- ScGa3O5 [C2/m]: HSE total magnetic moment per atom 0.00 Bohr magnetons per atom
- Zn7InCrSn3ON11 [Pm]: r²SCAN total magnetic moment per atom 0.00 Bohr magnetons per atom
- WV₄Ta₂Ti₃O₂₀ [Cm]: r²SCAN+U total magnetic moment per atom 0.00 Bohr magnetons per atom
- AlLiGe₇ [P-43m]: r²SCAN total magnetic moment per atom 0.00 Bohr magnetons per atom
- SnCoW [F-43m]: r²SCAN total magnetic moment per atom 0.33 Bohr magnetons per atom
- NaSrAlTiO5 [C2]: r²SCAN total magnetic moment per atom 0.00 Bohr magnetons per atom
- Ge2Si [Cmc21]: HSE total magnetic moment per atom 0.00 Bohr magnetons per atom
- SnHg₂S₂Br₂ [P2₁/c]: r²SCAN+rVV10 total magnetic moment per atom 0.00 Bohr magnetons per atom
- WSc₂B₆ [P6₃/mmc]: r²SCAN total magnetic moment per atom 0.00 Bohr magnetons per atom
- Ba6PbO8 [Fm-3m]: r²SCAN total magnetic moment per atom 0.00 Bohr magnetons per atom
- Pt2Au4Ga [I4/mmm]: r²SCAN total magnetic moment per atom 0.00 Bohr magnetons per atom
- Hf2ZnSi2As2 [P-4m2]: GGA-PBEsol total magnetic moment per atom 0.00 Bohr magnetons per atom
- CaSiAs2 [I-42d]: r²SCAN total magnetic moment per atom 0.00 Bohr magnetons per atom
- AlGaRu [I4mm]: r²SCAN total magnetic moment per atom 0.00 Bohr magnetons per atom
- AlBaLiSb₂ [P3m1]: r²SCAN total magnetic moment per atom 0.00 Bohr magnetons per atom
- GaLaN₂ [Pna2₁]: r²SCAN total magnetic moment per atom 0.00 Bohr magnetons per atom